[r2SCAN] rhombohedral dimolybdenum carbide (R-3m, No. 166): average QTAIM charge of Mo = 0.73 e, average QTAIM charge of C = -1.46 e
[r2SCAN] Ta2Rh3Pt3 (Pmmm): average QTAIM charge of Ta = 1.73 e, average QTAIM charge of Rh = -0.39 e, average QTAIM charge of Pt = -0.76 e
[r2SCAN+rVV10] tetragonal rhenium nitride tetrachloride (I4, No. 79): average QTAIM charge of Re = 2.28 e, average QTAIM charge of N = -0.77 e, average QTAIM charge of Cl = -0.38 e
[r2SCAN] MnCoAl2 (P4/mmm): average QTAIM charge of Mn = -0.64 e, average QTAIM charge of Co = -2.32 e, average QTAIM charge of Al = 1.48 e
[r2SCAN] tetragonal lanthanum tin carbide La4Sn2C (I4/mmm, No. 139): average QTAIM charge of La = 1.47 e, average QTAIM charge of Sn = -1.96 e, average QTAIM charge of C = -1.96 e
[r2SCAN] Ca2Mg2Cu3 (C2/m): average QTAIM charge of Ca = 1.21 e, average QTAIM charge of Mg = 1.31 e, average QTAIM charge of Cu = -1.68 e
[r2SCAN+rVV10] monoclinic Cs3BAs2 (C2/c, No. 15): average QTAIM charge of Cs = 0.74 e, average QTAIM charge of B = -0.27 e, average QTAIM charge of As = -0.97 e
[r2SCAN] cubic hafnium zinc nitride Hf6Zn6N (Fd-3m, No. 227): average QTAIM charge of Hf = 0.99 e, average QTAIM charge of Zn = -0.67 e, average QTAIM charge of N = -1.95 e
[r2SCAN+rVV10] triclinic C10H7CuN7O (P-1, No. 2): average QTAIM charge of Cu = 1.26 e, average QTAIM charge of C = 0.87 e, average QTAIM charge of O = -1.15 e, average QTAIM charge of N = -1.42 e, average QTAIM charge of H = 0.17 e
[r2SCAN] monoclinic zirconium titanium palladium phosphide Zr2TiPd4P4 (Pm, No. 6): average QTAIM charge of Zr = 1.73 e, average QTAIM charge of Ti = 1.52 e, average QTAIM charge of Pd = -0.37 e, average QTAIM charge of P = -0.87 e
[r2SCAN+rVV10] trigonal bismuth tin selenide BiSnSe (P3m1, No. 156): average QTAIM charge of Bi = 0.05 e, average QTAIM charge of Sn = 0.80 e, average QTAIM charge of Se = -0.86 e
[r2SCAN+rVV10] orthorhombic K4BaP2S8 (Ibam, No. 72): average QTAIM charge of K = 0.84 e, average QTAIM charge of Ba = 1.49 e, average QTAIM charge of P = 1.62 e, average QTAIM charge of S = -1.01 e
[r2SCAN+rVV10] orthorhombic rubidium gallium tin telluride RbGaSnTe3 (Cmcm, No. 63): average QTAIM charge of Rb = 0.79 e, average QTAIM charge of Ga = 0.63 e, average QTAIM charge of Sn = 0.75 e, average QTAIM charge of Te = -0.72 e
[r2SCAN+U+rVV10] BaMnCl5 (Cc): average QTAIM charge of Ba = 1.66 e, average QTAIM charge of Mn = 1.59 e, average QTAIM charge of Cl = -0.65 e
[r2SCAN+rVV10] rhombohedral strontium palladium nitride Sr8PdN4 (R-3m, No. 166): average QTAIM charge of Sr = 1.24 e, average QTAIM charge of Pd = -2.01 e, average QTAIM charge of N = -1.98 e
[r2SCAN] hexagonal manganese gallium nitride Mn2GaN (P6_3/mmc, No. 194): average QTAIM charge of Mn = 0.97 e, average QTAIM charge of Ga = -0.39 e, average QTAIM charge of N = -1.55 e
[r2SCAN+rVV10] monoclinic C14H10O4 (P2/c, No. 13): average QTAIM charge of C = 0.22 e, average QTAIM charge of H = 0.19 e, average QTAIM charge of O = -1.24 e
[r2SCAN] La15GdO24 (C2): average QTAIM charge of La = 2.10 e, average QTAIM charge of Gd = 2.13 e, average QTAIM charge of O = -1.40 e
[r2SCAN+U+rVV10] NaMnInCl4 (P21/m): average QTAIM charge of Na = 0.89 e, average QTAIM charge of Mn = 1.38 e, average QTAIM charge of In = 0.83 e, average QTAIM charge of Cl = -0.77 e
[r2SCAN+rVV10] tetragonal Rb2TiCl5F (I4mm, No. 107): average QTAIM charge of Rb = 0.88 e, average QTAIM charge of Ti = 2.20 e, average QTAIM charge of Cl = -0.66 e, average QTAIM charge of F = -0.67 e
[r2SCAN] tetragonal Nb2IrPd intermetallic (P4/mmm, No. 123): average QTAIM charge of Nb = 1.06 e, average QTAIM charge of Ir = -1.21 e, average QTAIM charge of Pd = -0.91 e
[r2SCAN] tetragonal Ba2Ag3In4Al intermetallic (P-4m2, No. 115): average QTAIM charge of Ba = 1.27 e, average QTAIM charge of Ag = -0.65 e, average QTAIM charge of In = -0.24 e, average QTAIM charge of Al = 0.36 e
[r2SCAN] orthorhombic tantalum cobalt arsenide Ta2CoAs (Amm2, No. 38): average QTAIM charge of Ta = 0.98 e, average QTAIM charge of Co = -0.72 e, average QTAIM charge of As = -1.23 e
[r2SCAN+rVV10] SnP2S6 (R3): average QTAIM charge of Sn = 1.65 e, average QTAIM charge of P = 1.31 e, average QTAIM charge of S = -0.71 e
[r2SCAN] TbNiGe2 (Cmcm): average QTAIM charge of Tb = 1.60 e, average QTAIM charge of Ni = -0.56 e, average QTAIM charge of Ge = -0.52 e
[r2SCAN] Pu2C3-type gadolinium sesquicarbide: average QTAIM charge of Gd = 1.59 e, average QTAIM charge of C = -1.06 e
[r2SCAN+rVV10] cubic Cs2SBr6 (Fm-3m, No. 225): average QTAIM charge of Cs = 0.85 e, average QTAIM charge of S = 0.52 e, average QTAIM charge of Br = -0.37 e
[r2SCAN] monoclinic CaNiCu intermetallic (Cm, No. 8): average QTAIM charge of Ca = 1.27 e, average QTAIM charge of Ni = -0.68 e, average QTAIM charge of Cu = -0.59 e
[r2SCAN] orthorhombic VWIr2 intermetallic (Cmmm, No. 65): average QTAIM charge of V = 1.19 e, average QTAIM charge of W = 0.86 e, average QTAIM charge of Ir = -1.02 e
[r2SCAN] tetragonal CuAu2GeSe4 (I-4, No. 82): average QTAIM charge of Cu = 0.46 e, average QTAIM charge of Au = 0.07 e, average QTAIM charge of Ge = 0.93 e, average QTAIM charge of Se = -0.38 e
[r2SCAN] tetragonal Sc2MgAg3 intermetallic (P4/mmm, No. 123): average QTAIM charge of Sc = 1.55 e, average QTAIM charge of Mg = 1.53 e, average QTAIM charge of Ag = -1.54 e
[r2SCAN+rVV10] orthorhombic francium radium phosphide FrRaP (Pnma, No. 62): average QTAIM charge of Fr = 0.63 e, average QTAIM charge of Ra = 1.27 e, average QTAIM charge of P = -1.90 e